Calculated properties

Calculations on CaNiAgSi2 [I-4m2] (at the lattice parameters of CaNiCuSi2) with DFT-r2SCAN yield a mean nearest-neighbor separation of 2.473 Å and an average nearest-neighbor distance at the 4-coordinate Ag site of 2.380 Å. Calculations on CaHfPt2Sn [I-4m2] with rev-vdW-DF2 yield a D(E) averaged from about 0.2 eV below to about 0.2 eV above EF of 0.636 states/eV per atom, a Voigt–Reuss–Hill shear modulus of 27.41 GPa, a VRH Young's modulus of 75.90 GPa, a C11 of 125.8 GPa, a C12 of 94.72 GPa and a C13 of 94.70 GPa.